{"formula": "Pt5NiGe3Si", "sg": "Amm2", "case": "As on the Ge site (7-fold site), substitution level 1/9", "xc": "LDA", "density of states N(E) averaged over approximately EF ± 0.4 eV [states/eV per atom]": 0.401}
{"formula": "ordered Sn0.25Si0.25Ge0.5", "sg": "R3m", "xc": "revPBE", "density of states N(E) averaged over approximately EF ± 0.4 eV [states/eV per atom]": 0.058}